Simulation summary

Within r²SCAN, Sr3YAg4 (P4/mmm) is found to have a cell volume per atom of 28.0 Å^3/atom.

Within r²SCAN, Rh3Bi2Te2 (P21/c) is found to have a cell volume per atom of 22.8 Å^3/atom.

Within r2SCAN+rVV10, phase II PCl5 is found to have a cell volume per atom of 25.7 Å^3/atom.

Within r2SCAN+rVV10, Cs3Pb2Br7 (I4/mmm) is found to have a cell volume per atom of 42.2 Å^3/atom.